Computed values

We ran r²SCAN+rVV10//rev-vdW-DF2 on the step in which adsorbed CH3NC(CH3)O and adsorbed O react to give adsorbed CH3C(O)NCH2 and adsorbed OH on Ir(111) (remark: the same calculation in rev-vdW-DF2 missed its lab check) and found that its activation barrier from the separately adsorbed reactants is 1.58 eV.
When the step in which adsorbed Ru(CH2CHCHCH2) and adsorbed O react to give adsorbed Ru(CH2CHCCH2) and adsorbed OH on Ru(10-15) is calculated with RPBE//rev-vdW-DF2, the activation barrier from the separately adsorbed reactants is 2.23 eV.